DFT results

benzotriazole adsorbed on fluorinated monoclinic HfO2(-111), with 18.3 F per nm², undissociated, 0.76 molecules/nm² by r2SCAN+rVV10 (remark: the surface is metastable, as it has a lower form; a bond of the surface opens) => shortest bond from adsorbate N to surface Hf 2.31 angstrom, largest-magnitude change in N-N bond length on adsorption (signed) -0.042 angstrom, largest change in C-N bond length on adsorption -0.013 angstrom, largest change in N-H bond length on adsorption 0.010 angstrom